Compound	Symmetry	System	Functional	Remark	Result
amorphous In-Ga-Zn oxide (In:Ga:Zn = 5:1:6)	-	In atom (bonded to 5 O; 3.09 Å from the defect) at interstitial H (charge +1; as a hydroxyl; nearest metals Ga at 2.4 Å, In at 2.6 Å, Zn at 2.9 Å, In at 3.1 Å and In at 3.2 Å)	r²SCAN	not checked against measurements; a learned potential made the glass; without the cell's charged background, about 0.2 eV higher per unit of positive charge; with the core hole its sign may differ	initial-state chemical shift of the In 1s binding energy from its mean in the defect-free film -0.02 eV; defect-induced initial-state shift in the In 1s binding energy of the same atom -0.19 eV
Si at the coherent interface of Ir(111) with Ru(0001)	-	substituting for Ir 3.3 Å from the interface plane, one solute atom per 0.77 nm², matched at 1:1 surface cells, rotated by 0°, Ru strained by 0.5% and 0.5%	r²SCAN	not checked against measurements; an idealized interface, with no sites tried inside the Ru	segregation energy ΔE$_{seg}$ from a bulk Ir substitutional site (negative if bound) 0.02 eV
splitting of Si(CH$_{3}$)(OH)$_{2}$–OSiH$_{3}$ (a cluster mimicking low-k organosilica) at the Si–O bond by HF$_{2}$⁻ under aqueous conditions	-	no further explicit waters, etchant at 1 mol/L, associative path	DLPNO-CCSD(T)/CBS//B3LYP-D4 plus ωB97M-V/SMD solvation	this method missed its lab check; with so few waters the separated reactants lie too high, so the etchant seems too reactive	ΔG of the reactant complex vs. separated reactants (25 °C) -4.8 kJ/mol; G$_{rel}$ of the 1st TS (forming Si–F bond, 25 °C, zero at separated reactants) 38.1 kJ/mol; Gibbs free energy of the intermediate (adduct) relative to the separated reactants at 25 °C 27.8 kJ/mol; Gibbs free energy change ΔG on going from the separated reactants to the second TS (Si–O scission) at 25 °C 36.9 kJ/mol; product-complex free energy at 25 °C, referenced to the free reactants -1.5 kJ/mol
bare monoclinic-phase HfO$_{2}$ (001) substrate	-	surface Hf atom (bonded to 4 O, and to 2 F of the adsorbate; 0.8 Å below the adsorbate-free surface's top heavy atom) beside reacted BF3 (split into BF2 (on Hf and O) and F (on Hf)), surface coverage 0.95 nm⁻²	PBEsol ΔSCF on r2SCAN+rVV10 geometries	its lab check passed, but had no case like this; the surface is metastable, as it has a lower form; other products may be lower; less sure for a transition metal in a compound	Hf 4f7/2 binding energy shift relative to the substrate peak 0.29 eV
the reaction Ir(EtCp)(cod)* + O* → Ir(cyclo[C(CH2CH2)CHCHCHCH])(cod)* + OH* on Ir(100)	-	cod: 1,5-cyclooctadiene	harmonic transition-state theory on r2SCAN+rVV10//rev-vdW-DF2	the same calculation in rev-vdW-DF2 missed its lab check on barriers; a lower path, on which other bonds change too, may exist	common logarithm of the rate constant of the forward reaction in s⁻¹ per site, at 200 °C and unit coverages 5.0; common logarithm of the rate constant of the forward reaction in s⁻¹ per site, at 300 °C and unit coverages 6.3; common logarithm of the rate constant of the forward reaction in s⁻¹ per site, at 400 °C and unit coverages 7.2
reaction Al(Me-amd)I2* → AlI2* + Me-amd* on Al/Cu-terminated θ-CuAl2(101)	-	Me-amd: N,N'-dimethylacetamidinate	r2SCAN+rVV10//rev-vdW-DF2	the same calculation in rev-vdW-DF2 missed its lab check; the top lies below the separated reactants or products	E$_{a}$ from the adsorbed reactant 0.29 eV; E$_{TS}$ relative to the gas-phase reactant -1.65 eV
clean InP(110) surface	-	N atom (in N2, which has no bond to the surface; bonded to N; one of 2 alike) of reacted N2O (split into N2 (with no bond to the surface) and O (on P)), surface coverage 0.68 nm⁻²	r2SCAN on r2SCAN+rVV10 geometries	other products may be lower	Bader atomic charge q(N) in the electronic ground state 0.35 e
Al$_{3}$GaP$_{4}$	P$\bar{4}$3m, no. 215	point defect Sr$_\text{Al}$, alloy with ordered site occupancies	DD-RSH-CAM	this method missed its lab check	E(+1/0) - E$_{VBM}$ 0.31 eV; E$_{CBM}$ - E(+1/0) 2.15 eV; E(0/−1) - E$_{VBM}$ 0.80 eV; E$_{CBM}$ - E(0/−1) 1.66 eV
loss of one Br atom from adsorbed BBr$_{2}$ to the W(110) surface, leaving BBr* and Br*	-	-	harmonic transition-state theory on optB88-vdW//rev-vdW-DF2	the same calculation in rev-vdW-DF2 missed its lab check on barriers	200 °C forward rate constant, log10(k/s⁻¹) 12.2; 300 °C forward rate constant, log10(k/s⁻¹) 12.2; 400 °C forward rate constant, log10(k/s⁻¹) 12.3; log10 k$_{b}$ (s⁻¹ per site, unit coverages) at 300 °C 2.2
wurtzite AlN	P63mc	Ge on Al's site next to a vacancy of N, charge -2, atom: N with 3 Al at 1.87 to 1.88 Å and 1 Ge at 2.34 Å, 1.8 Å from the defect	PBEsol ΔSCF on r2SCAN geometries	such values missed their lab check	N 1s core-level shift (CLS) referenced to the ideal bulk crystal -1.57 eV
elementary step SiH$_{2}$Cl$_{2}$* → SiHCl$_{2}$* + H* on CoSi$_{2}$(111) (Si termination) with PF$_{3}$ pre-adsorbed at 1.8 per nm²	-	in-plane cell area 1.12 nm²	harmonic transition-state theory on rev-vdW-DF2	this method missed its lab check on clean surfaces' barriers	200 °C forward rate constant, log10(k/s⁻¹) 6.2; 300 °C forward rate constant, log10(k/s⁻¹) 7.2; 400 °C forward rate constant, log10(k/s⁻¹) 7.9; log10 k$_{b}$ (s⁻¹ per site, unit coverages) at 300 °C 0.4; log10 of the reactive sticking coefficient at 300 °C, neglecting site blocking by the layer -5.1
InGaZnO$_{4}$ (R3m) doped with boron to 7.7×10²⁰ atoms/cm³ (6.25% of the zinc sites)	-	ordered uncharged dopants of point symmetry m, crystal with separate gallium and zinc layers, r2SCAN-optimized lattice of the undoped material, spin-orbit effects ignored	TASK on r2SCAN geometries	the same calculation in HSE06 missed its lab check; another form is close in energy, and other methods may prefer it	Fermi level with the valence band maximum set to zero 3.537 eV; blue shift of the absorption edge 0.869 eV; m*$_{e}$,opt 0.405 m_0; plasma energy E$_{p}$ without background dielectric screening 1.62 eV